formula; system; functional; remark; result
amorphous Si3N4 with 4.3×10¹⁴ cm⁻² NH2 and 4.3×10¹⁴ cm⁻² NH; "reaction Mo(CO)6 → Mo(CO)5* + CO at a full inhibitor layer of 1,2,4-triazole (bound by triazole + NH2* → C2H2N3* + NH3; 3.4 per nm²), supercell area of 1.16 nm²"; r²SCAN+rVV10; "one patch of a glass that a learned potential made; the slab has a lower form"; "reacting Mo-N distance at the transition state 3.04 Å; reacting Mo-C distance at the transition state 3.47 Å"
pristine TiN(100); "reaction [C6H6N]* + MoCl5 → Cl* + [C6H6N]MoCl4 at a full inhibitor layer of aniline (bound by aniline → C6H6N* + ½ H2; 4.5 per nm²), supercell area of 1.78 nm²"; r²SCAN+rVV10; other bonds change too; "reacting Mo-N distance at the transition state 2.58 Å; reacting Cl-Ti distance at the transition state 2.37 Å; reacting Mo-Cl distance at the transition state 2.49 Å"
amorphous Al2O3 with 7.2 OH per nm²; "reaction [C2H2N3]* + Mo(CO)6 → [C2H2N3]Mo(CO)5* + CO at a full inhibitor layer of 1,2,4-triazole (bound by triazole + OH* → C2H2N3* + H2O; 2.7 per nm²), less one molecule per cell,, 1.11 nm² cell"; r²SCAN+rVV10; "an unconfirmed saddle; one patch of a glass that a learned potential made; the slab has a lower form"; "reacting Mo-N distance at the transition state 2.80 Å; reacting Mo-C distance at the transition state 2.71 Å"
amorphous SiO2 with 4.1 OH per nm²; "reaction [C4H12NSi]* + Mo(CO)6 → [C4H12NSi]Mo(CO)5* + CO at a full inhibitor layer of bis(dimethylamino)dimethylsilane (bound by SiMe2(NMe2)2 + H* → SiC4H12N* + C2H7N; 2.1 per nm²), less one molecule per cell,, 1.45 nm² cell"; r²SCAN+rVV10; "an unconfirmed saddle; one patch of a glass that a learned potential made; the reference layer relaxed to a lower form; the slab has a lower form"; "reacting Mo-N distance at the transition state 3.09 Å; reacting Mo-C distance at the transition state 2.97 Å"